Computed values

Crystal, Space group, Theory, Result
Sr3Cu2O4, "R-3m, rhombohedral", r²SCAN, ρ 5.77 g/cc; signed distance to the hull of all other phases (positive above) 275 meV/atom; cohesive energy 4.66 eV atom⁻¹
Ti2AuZnSb3, "P3m1, trigonal", r2SCAN+rVV10, volume per atom 22 Å³/atom